Calculated properties

Within HSE06, interstitial H near the a-Y2O3/a-SiO2 interface (5.6 Å from interface 2 on the a-Y2O3 side, q = +1: 1 O + 1 Y neighbours, q = -2: 4 Y neighbours) (remark: one site in one model; a metastable level; the H stays a proton, with its electrons on the stack's own atoms; its depth differs with its charge; this method missed its lab check; includes rebonding) is found to have a vertical charge transition level above the VBM of amorphous Y2O3 (charge 0 → -1) of 5.29 eV, an energy gained by relaxing the defect in charge state -1 from the geometry of charge state 0 of 3.49 eV, a vertical charge transition level above the VBM of amorphous Y2O3 (charge -1 → 0) of -0.22 eV, an energy gained by relaxing the defect in charge state 0 from the geometry of charge state -1 of 2.02 eV and a ΔQ (0/-1) of 6.1 amu^½ Å.